At the r2SCAN level, Bi<sub>13</sub>O<sub>20</sub> in I23 shows a bulk modulus of 57 GPa.